Calculated properties

crystal & space group & theory & result \\
\hline
CeCoF6 & R-3m & r2SCAN+U & hole mass (along c) 29 m_e \\
manganous sulfite & R$\bar{3}$, No. 148 & r2SCAN+U & hole mass (in the ab plane) 4.6 m_e; hole mass (along c) 5.2 m_e \\
Sr$_3$NiPtO$_6$ & R$\bar{3}$c, No. 167 & r2SCAN+U & hole mass (in the ab plane) 4.1 m_e; hole mass (along c) 1.2 m_e \\
Ba$_2$LaV$_3$O$_{11}$ & P2$_1$/c, No. 14 & r2SCAN & hole mass (along b) 6.0 m_e; hole mass (along a) 15 m_e; hole mass (normal to the ab plane) 17 m_e \\